First-principles data

Co6In2CN (space group Fm-3m) / PBEsol / enthalpy of mixing ΔH_mix from the Pm-3m end members Co3InN and Co3InC: 9.161 meV atom⁻¹ / Poisson's ratio from the Hill-averaged bulk and shear moduli: 0.301 / polycrystalline longitudinal sound velocity: 6.300 km s⁻¹ / transverse sound velocity v_t of the polycrystalline aggregate: 3.361 km s⁻¹ / Θ_D (elastic): 504.3 K